First-principles data

[EAM (force field)] orthorhombic AgAuPb₈ (C222): highest zone-centre vibration of the computed cell = 114.8 cm⁻¹
[MACE-MPA-0 (machine-learned potential)] LaYGa2O6 (I-42m): highest zone-centre vibration of the computed cell = 697.6 cm⁻¹
[MACE-MPA-0 (machine-learned potential)] RbTl3Ga4Se4Te4 (C222): highest zone-centre vibration of the computed cell = 235.5 cm⁻¹, energy of mixing from TlGaSeTe and RbGaSeTe in the Fmmm structure = 1.692 meV/atom
[PET-OMat-S (machine-learned potential)] CsHgSbS3 (Cmc21): highest zone-centre vibration of the computed cell = 319.5 cm⁻¹
[DFT (LDA)] cubic Nb₆AlAu (Pm-3): highest zone-centre vibration of the computed cell = 289.5 cm⁻¹
[DFT (r2SCAN)] tetragonal In₂SbAs (P-4m2): highest zone-centre vibration of the computed cell = 195.6 cm⁻¹, energy of mixing from InAs and InSb in the F-43m structure = 24.49 meV/atom
[PET-MAD-S 1.6 (machine-learned potential)] rhombohedral Tl₄C₂TeS (R3m): highest zone-centre vibration of the computed cell = 470.2 cm⁻¹
[DFT-PBE] Sr2ZrTiO6 (Fm-3m): highest zone-centre vibration of the computed cell = 814.2 cm⁻¹